Computed values

Ba2VWO6 in Fm-3m by r²SCAN+U -> average volume per atom 13 Å³/atom
PbNiCo3O8 in C2/m by r²SCAN+U -> net magnetic moment μ 0.0 μ_B/atom
VBe12 in I4/mmm by r²SCAN+rVV10 -> net magnetic moment μ 0.0 μ_B/atom
Ag2 Hg1 S4 Sn1 in I-42m, no. 121 by r²SCAN+rVV10 -> shear modulus 12.5 GPa, E-modulus 35 GPa
Y3Ga4 in Cmcm by DFT (PBE) -> average volume per atom 23 Å³/atom
tetraindium triselenide in R-3m, no. 166 by r2SCAN meta-GGA -> E_form -0.3 eV/atom
Ge2 Th6 Zn1 in I4/mcm, no. 140 by r2SCAN meta-GGA -> E_form -0.5 eV/atom
Br6 Mg1 Pd1 in R3, no. 146 by r²SCAN+rVV10 -> D_calc 4.63 g/cm3, energy relative to competing phases -13 meV per atom, energy of cohesion 2.72 eV/atom
Bi3 Hf5 N1 in P6_3/mcm, no. 193 by r2SCAN meta-GGA -> D_calc 13.91 g/cm3, energy relative to competing phases 179 meV per atom, energy of cohesion 5.27 eV/atom, total DOS at the Fermi energy 0.66 per eV per atom
Ni2 Se2 Tl1 in I4/mmm, no. 139, NSP calculation by r²SCAN+rVV10 -> E_form -0.3 eV/atom
Fe2 O9 Sr3 Ti1 in P4/mmm, no. 123 by r2SCAN meta-GGA -> D_calc 5.46 g/cm3, energy relative to competing phases 6 meV per atom, energy of cohesion 5.66 eV/atom, total DOS at the Fermi energy 0.08 per eV per atom
Be3 Ca1 O4 in Ama2, no. 40 by HSE06 hybrid DFT -> calculated smallest valence-to-conduction band separation at the same k-point 5.88 eV
Cs2 F9 Tl3 Zn2 in I4/mmm, no. 139 by r²SCAN+rVV10 -> D_calc 6.84 g/cm3, energy relative to competing phases 32 meV per atom, energy of cohesion 3.70 eV/atom
Al1 Au1 Nb1 in P4_122, no. 91 by r2SCAN meta-GGA -> E_form -0.4 eV/atom
PbBi2O4Br2 in Ccce by r²SCAN+rVV10 -> average volume per atom 18 Å³/atom
Ni1 Pt1 S2 in Pmmm, no. 47 by r²SCAN+rVV10 -> net magnetic moment μ 0.0 μ_B/atom